First-principles data

PET-OMat-S (machine-learned potential) predicts that BeFeNiSi in F-43m (remark: without LO-TO splitting) has a top optical phonon of 420 cm-1. PET-OMat-S (machine-learned potential) predicts that CoCu in P-6m2 has an elastic constant C44 of 48.66 GPa. DFT-r2SCAN gives monoclinic As1 P1 Ta1 in No. 12 a density of states within about 0.4 eV of the Fermi level of 0.115 states/eV per atom. PBE+D3(BJ) gives As$_{S}$ in orthorhombic Ag4 S1 Se1 in No. 38 (1 in 4) (remark: doubtful: it includes the strain energy of another functional's geometry) a substitution energy of 1.52 eV. DFT-PBE predicts that orthorhombic Mo2 Si8 Ta1 W1(010) surface in No. 35 (11.8 Å film) has a work function of 4.39 eV. DFT-PBEsol predicts that MgPbHfTiO6 in R3m has a mean electron mass of 1.10 m_e. DFT-r2SCAN predicts that W$_{Mo}$ in hexagonal Mo1 N2 Nb1 in No. 187 (1 in 9) has a lattice constant a of 2.938 Å, a lattice constant c of 5.538 Å, a mean distance from the doped site to its 6 nearest neighbours of 2.142 Å and a change in volume per atom of 0.056 %. DFT-r2SCAN predicts that tetragonal Ge1 Hf2 Si1 V2 in No. 99 has a density of states within about 0.4 eV of the Fermi level of 0.422 states/eV per atom. DFT-PBEsol gives the (100) surface of LaZnSbO in P4/nmm (6.3 Å film) (remark: doubtful: the gap is so narrow that the bands may be crossed or inverted) a calculated band gap of 0.11 eV. DFT-PBE gives rhombohedral B2 K2 O6 Zr1 in No. 166 an energy of formation of -2.65 eV/atom. r2SCAN+rVV10 gives Br$_{Te}$ in monoclinic Pt1 S2 Sn1 Te2 in No. 10 (25% Br) a density of states within about 0.4 eV of the Fermi level of 0.296 states/eV per atom. rev-vdW-DF2 gives 1T-CoTe$_{2}$ a lattice constant a of 3.757 Å, a lattice constant c of 5.503 Å, a density of 7.756 g/cm³, a mean distance to the nearest neighbour of 2.546 Å and a mean spacing of the layers of 5.503 Å. When CoTe2 (P-3m1) is measured, a = 3.784, c = 5.403 Å (CdI2 type). When CoTe2 (marcasite, Pnnm) is measured, the density is 8 g/cm³ (from X-ray cell). DFT-PBE gives cubic Rb8 S3 Se1 in No. 221 a bulk modulus of 15 GPa. DFT (LDA) gives the (110) surface of LiI in Fm-3m (10.5 Å film) an electron affinity of 2.42 eV. When LiI (Fm-3m) is measured, the electron affinity is 1.4 eV. DFT-HSE06 gives a neutral N vacancy (next to 4 Si) in GeSi5N8 in F-43m (28-atom cell) (remark: doubtful) a calculated widest gap near the Fermi level of 1.710 eV, a net spin moment of the cell of 0.025 μB and a largest spin moment on one atom of 0.001 μB. r2SCAN+rVV10 predicts that Cd$_{Al}$ in cubic Al1 H4 Li1 in No. 215 (1 in 8) has a calculated widest gap near the Fermi level of 3.623 eV and a calculated gap between filled and empty levels of 0.000 eV.